When ZrSiO4 (Cmmm) is calculated with LDA (VWN), the calculated min. direct gap is 1.284 eV.
When ordered W0.5Mo0.5S0.5Te1.5 (P3m1) (+2% uniaxial strain along [1-100], other dimensions held) is calculated with GLLB-SC, the calculated min. direct gap is 0.660 eV.